alpha-cristobalite SiO2 (101) surface, single silanol coverage 4.9 /nm², reaction O-Mn(iPr-amd)* + NH3 → O-Mn(NH2)* + HiPr-amd (co-reactant's ligand exchange; following O-H* + Mn(iPr-amd)2 → O-Mn(iPr-amd)* + HiPr-amd; the grafted Mn is bonded to one O and one OH of the surface; iPr-amd = N,N'-diisopropylacetamidinato), 1.63 nm² cell by transition-state theory on rev-vdW-DF2//r²SCAN+rVV10 (remark: r2SCAN+rVV10 missed its lab check on barriers; a barrierless path may exist) => log10 of the rate of crossing the barrier in s⁻¹ (from the gas at 1 Torr, per free site, 100 °C) 2.1, log10 of the rate of crossing the barrier in s⁻¹ (from the gas at 1 Torr, per free site, 200 °C) 2.0, log10 of the rate of crossing the barrier in s⁻¹ (from the gas at 1 Torr, per free site, 300 °C) 2.0, log10 of the rate of crossing the barrier in s⁻¹ (from the gas at 1 Torr, per free site, 400 °C) 2.0, log10 of the rate constant of crossing the barrier in s⁻¹ (from the adsorbed state, 100 °C) 2.4, log10 of the rate constant of crossing the barrier in s⁻¹ (from the adsorbed state, 200 °C) 4.4